* Al₂Ga₄P₃As₃ [P4̄m2], Si replacing Ga (Si(Ga)) (site 1 of 2), substitution level 1/16: PBEsol (remark: doubtful) ΔE_sub 1.24 eV
* Al₃PdCa₂ [R3̄m]: BEEF-vdW DOS near EF (about ±0.4 eV) 0.486 states/eV per atom